formula, symmetry, system, method, remark, result, measured
In2TeS, Pmn21, "(110) surface, 12.5 Å film", HSE06 hybrid DFT, -, calculated smallest direct gap 1.871 eV, -
trigonal ThNa2As2 (10-11), "P-3m1, No. 164", film thickness 6.9 Å, r2SCAN meta-GGA, -, calculated smallest direct gap 0.694 eV, -
monoclinic Ge3S2I2, "C2/m, No. 12", -, DFT-LDA, -, calculated smallest direct gap 0.853 eV, -
rhombohedral Al2Ga2BAs5 (11-20), "R3m, No. 160", film thickness 7.8 Å, r2SCAN meta-GGA, -, calculated smallest direct gap 1.403 eV, -
SnGeS2Se2, P21/m, "sheet, 4 layers", HSE06 hybrid DFT, -, calculated smallest direct gap 1.121 eV; hole mass (harmonic mean over directions) 0.441 m_e, -
tetragonal SrHN, "I4mm, No. 107", -, r2SCAN meta-GGA, -, calculated smallest direct gap 2.351 eV, -
rhombohedral PdNa2Cl6, "R-3, No. 148", "two-dimensional crystal, 4-layer slab", HSE06+D3, doubtful: the cell may not be fully relaxed, calculated smallest direct gap 2.983 eV, -
hexagonal ZnCdMgSe3 (10-10), "P6_3mc, No. 186", film thickness 3.6 Å, HSE06 hybrid DFT, -, calculated smallest direct gap 3.076 eV, -
SrHF, P4/nmm, "(101) surface, 13.3 Å film", HSE06 hybrid DFT, -, calculated smallest direct gap 4.190 eV, -
orthorhombic ZnSn3O4, "Amm2, No. 38", "two-dimensional crystal, 1 layer thick", HISS, -, calculated smallest direct gap 3.767 eV; hole mass (harmonic mean over directions) 5.303 m_e, -
tetragonal CaRbCl3 (101), "P4/mbm, No. 127", film thickness 8.7 Å, HSE06 hybrid DFT, -, calculated smallest direct gap 6.089 eV, -
rhombohedral InZnPS, "R3m, No. 160", -, HSE06 hybrid DFT, -, calculated smallest direct gap 1.675 eV, -
rhombohedral Cd4NaAs3 (11-20), "R-3m, No. 166", film thickness 8.9 Å, HSE06 hybrid DFT, -, calculated smallest direct gap 0.564 eV, -
trigonal TlMgCsCl6, "P312, No. 149", -, r2SCAN+SOC, -, calculated smallest direct gap 2.986 eV, -
tetragonal Al2BaTe4 (100), "P4/nbm, No. 125", film thickness 8.4 Å, HISS, -, calculated smallest direct gap 3.217 eV, -
rhombohedral HfSeH2, "R-3m, No. 166", "two-dimensional crystal, 1 layer thick", rev-vdW-DF2, -, calculated smallest direct gap 1.144 eV, -
monoclinic BiLaO3 (010), "P2_1/c, No. 14", film thickness 6.3 Å, HSE06 hybrid DFT, -, calculated smallest direct gap 3.805 eV, -
rhombohedral ordered Cd0.5Hg0.5S (11-20), "R3m, No. 160", film thickness 8.3 Å, DFT (PBEsol), -, calculated smallest direct gap 1.134 eV, -
monoclinic Ga3PAs2, "C2, No. 5", -, HSE06 hybrid DFT, -, calculated smallest direct gap 1.830 eV, -
SnPt3S4Se4, Cm, -, r2SCAN+D3(BJ), -, calculated smallest direct gap 0.935 eV, -
orthorhombic MgSr2Sb2 (100), "Cmc2_1, No. 36", film thickness 9.5 Å, r2SCAN meta-GGA, -, calculated smallest direct gap 0.919 eV, -
tetragonal Al4GaAs4Sb (100), "I-4m2, No. 119", film thickness 8.2 Å, SCAN+rVV10, -, calculated smallest direct gap 1.409 eV, -
trigonal AlInBP3 (11-20), "P3m1, No. 156", film thickness 5.6 Å, DFT-LDA, -, calculated smallest direct gap 0.685 eV, -
monoclinic Zn2Cd2MgS5 (010), "Cm, No. 8", film thickness 7.9 Å, GAM, -, calculated smallest direct gap 2.542 eV, -
rhombohedral In2Te3 (10-11), "R-3c, No. 167", film thickness 6.1 Å, HSEsol, -, calculated smallest direct gap 1.472 eV, bulk In2Te3 (F-43m): smallest direct gap 1.14 eV (298 K)
rhombohedral Hf3S2SeTe3, "R3, No. 146", "two-dimensional crystal, 2-layer slab", r2SCAN+D3(BJ), -, calculated smallest direct gap 0.878 eV, -
tetragonal In4PAs2Sb, "I-42m, No. 121", -, HISS, -, calculated smallest direct gap 0.769 eV; hole mass (harmonic mean over directions) 0.116 m_e, -
tetragonal AgScTe2, "P-42_1m, No. 113", -, HSE06 hybrid DFT, -, calculated smallest direct gap 1.062 eV, -
CdTlSb, -, "(010) thin film, ≈10-Å-thick layer", HISS+SOC, -, calculated smallest direct gap 0.748 eV, -
monoclinic In2Te (110), "C2/m, No. 12", film thickness 8.2 Å, DFT-LDA, -, calculated smallest direct gap 0.408 eV, -
K2TlVSe4, I-42m, -, DFT (PBEsol), -, calculated smallest direct gap 1.177 eV, -
rhombohedral BiSrO3 (11-20), "R-3, No. 148", film thickness 12.2 Å, DFT (PBEsol), -, calculated smallest direct gap 1.236 eV, -